binary-encounter-Bethe (BEB) theory on Hartree-Fock orbitals with an ωB97M-V threshold run on gaseous Rh(NMe2), name: (dimethylamido)rhodium (remark: not checked against measurements; Hartree-Fock's electronic state may differ from DFT's) finished: total EI cross section (8 eV) = 0.143 Å², total EI cross section (10 eV) = 0.787 Å², total EI cross section (12 eV) = 1.62 Å², total EI cross section (15 eV) = 3.27 Å², total EI cross section (20 eV) = 6.37 Å², total EI cross section (30 eV) = 10.6 Å²